Crystal  Case  Theory  Remark  Result
substrate-free ZrO$_{2}$ film 6 cation layers thick, cut parallel to the (-111) plane of the monoclinic P21/c crystal  Zr-site Y doping at mid-thickness, 2 Y and 1 vacant O site per 44 Å² of film, uncapped  r2SCAN+rVV10  not checked against measurements  mean effective coordination number of Y 6.45; mean bond length of Y 2.274 Å; mean Bader charge of Y 2.24 e; shortest distance from Y to Y 3.58 Å; shortest distance from Y to O vacancy 1.98 Å; mean change in the bond vectors far from the dopants 0.06 Å
freestanding (101)-oriented tetragonal HfO$_{2}$ (P42/nmc) thin film with a thickness of 6 cation layers  indexed on a 3.6 × 3.6 × 5.2 Å cell, bare, doped with 1 Y for Hf and 1 interstitial H per 45 Å² cell, dopants in the middle layers  r2SCAN+rVV10  not checked against measurements; the doped film is only metastable  mean effective coordination number of Y 7.7; mean bond length of Y 2.318 Å; mean Bader charge of Y 2.26 e; shortest distance from Y to H 2.64 Å; mean change in the bond vectors far from the dopants 0.09 Å